Calculated properties

LDA predicts that a neutral Cd interstitial in Mg2Cd2Se3Te (Cm) (32-atom cell, from the pure elements) (remark: doubtful: it includes the strain energy of another functional's geometry) has a formation energy E_f of 1.89 eV.

r2SCAN gives the (110) surface of AuSn4 (I41/a) (4.4 Å film) a γ_surf of 0.38 J m-2.

PBEsol predicts that V_O[0] (4-fold site) in FeBiO4 (Cmmm) (24-atom cell) (remark: doubtful: a label or description may not fit the structure that was computed) has a net μ_spin per cell of 11.15 μ_B.

PBEsol predicts that a neutral B interstitial in Sc2HfIr2 (P-3m1) (45-atom cell) has an average DOS within approximately ±0.4 eV of the Fermi level of 0.586 states/eV per atom.

vdW-DF2 gives the Y3Pd2Sn3 (10-10) surface (P-62m) (19.6 Å film) (remark: doubtful: it includes the strain energy of another functional's geometry) a γ_surf of 0.92 J m-2.

PET-MAD-S 1.6 (machine-learned potential) gives the (100) surface of CrB-type ScSi (Cmcm) (5.9 Å film) a γ_surf of 1.91 J m-2.

v2-sregTM gives the NbTi5C6 (010) surface (C2/m) (13.8 Å film) an average DOS within approximately ±0.2 eV of the Fermi level of 0.302 states/eV per atom.

PET-MAD-S 1.6 (machine-learned potential) gives V_Ag[0] (site 1 of 2) in Ag2SnAsSe4 (P1) (32-atom cell, from the pure elements) a formation energy E_f of 0.53 eV.

r2SCAN+rVV10 gives Au substituting for Ru in hcp Ru (P63/mmc) (1 in 36) an energy of substitution of 1.19 eV.

r2SCAN predicts that AuAgIn (I4mm) has an average DOS within approximately ±0.2 eV of the Fermi level of 0.284 states/eV per atom and an average Fermi velocity of 12.09 10⁵ m/s.

PET-OMat-S (machine-learned potential) gives Ta3NbP4 (Imm2) (remark: without LO-TO splitting) an ω_max(Γ) of 411 cm^-1.

GAM predicts that the MoAs2 (010) surface (C2/m) (4.9 Å film) has a calculated energy gap of 0.00 eV. Measurements on bulk MoAs2 (C2/m) find a band gap of 0 eV (a metal, no gap).